DFT results

| compound | case | functional | remark | ΔE_vac relative to the adsorbate-free surface [eV] |
|---|---|---|---|---|
| hydroxylated m-HfO2(-111) with terminal and bridging OH coverages of 2.3 and 2.3 nm⁻² | adsorbed product of the step O-H* + HfCl4 → O-HfCl3* + HCl, adsorption density 0.76 nm⁻² | r2SCAN on r2SCAN+rVV10 geometries | the product may have lower forms | 0.71 |